- 180° domain wall on (110) in ferroelectric orthorhombic Pca2_1 Hf$_{0.5}$Zr$_{0.5}$O$_2$ with N substituted for O at the wall, with the tetragonal pattern reversed and the polar layers in register, cations ordered in planes that alternate along c, charge -1, defect at (0.25, 0.75, 0.25) of the non-polar parent's cell, 3-fold O site, one defect per 74 Å² of wall: r2SCAN+rVV10 shortest N bond length at the most stable site at the domain wall 2.01 Å, net atomic charge of N from Bader analysis, most stable site at the DW -1.69 e, shortest nitrogen bond in the energetically preferred domain 2.01 Å, q$_{Bader}$(N) in the preferred domain -1.69 e